First-principles data

At the r²SCAN level, GeSi3 in Pmc2_1, No. 26 shows a volume per atom of 20.7 Å^3/atom.